DFT results

Calculations on Hf2SSe3 (P3m1) with MACE-MPA-0+D3(BJ) (machine-learned potential) yield a volume of 23.3 Å³/atom.